| formula | space group | system | theory | remark | surface energy γ [J/m2] |
|---|---|---|---|---|---|
| MnBaP₂Se₈ | P3̄, no. 147 | (101̄0) slab, 15.8 Å film | r2SCAN+rVV10 | doubtful: it includes the strain energy of another functional's geometry | 0.30 |
| IrCuS₂ | C2/m, no. 12 | (100) slab, 11.7 Å film | DFT-PBEsol | - | 0.92 |
| ordered Ba₀.₅Sr₀.₅ | Fd3̄m, no. 227 | (111) slab, 11.0 Å film | r2SCAN+SOC | - | 0.45 |
| γ-Ni₃Mo | - | (001) slab, 4.4 Å film | DFT-PBEsol | - | 2.42 |
| AlGa₃Sc₂N₆ | C2/m, no. 12 | (100) slab, 9.1 Å film | DFT-PBEsol | - | 2.15 |
| CoFeSi | P6̄2m, no. 189 | (101̄0) slab, 20.3 Å film | DFT-PBEsol | - | 2.83 |
| PdPt₅ | P4/mmm, no. 123 | (110) slab, 3.9 Å film | DFT-HSE06 | doubtful: it includes the strain energy of another functional's geometry | 2.00 |
| In₆TiSc₅ | Immm, no. 71 | (001) slab, 6.6 Å film | SOGGA | doubtful: it includes the strain energy of another functional's geometry | 1.18 |